[r2SCAN+rVV10] Hf(NMe2)4 adsorbed on bare Al(111), coverage 0.91 per nm², intact: min. d(Hf–Al), adsorbate Hf to surface Al = 3.12 Å, min. d(N–Al), adsorbate N to surface Al = 1.98 Å, maximum change in Hf–N bond length upon adsorption = 0.314 Å, maximum change in C–N bond length upon adsorption = 0.031 Å, maximum change in C–H bond length upon adsorption = -0.010 Å